Formula  System  Functional  Remark  C_Q (e²qQ/h) of ¹⁷O [MHz]
glassy InGaZnO₄  O atom (bonded to 1 In, 1 Ga and 2 Zn; 2.56 Å from the defect) at an O vacancy holding one H (charge -1; as H on metal; the missing O was bonded to 3 In and 1 Ga; nearest metals Ga at 2.0 Å, Ga at 2.2 Å, In at 2.3 Å, In at 2.3 Å and In at 2.9 Å)  LAK on r2SCAN geometries  such values missed their lab check; a learned potential made the glass; metals trap two of the electrons, and in HSE06 such forms are almost never as stable as charge +1; includes a lasting rearrangement of the glass  2.81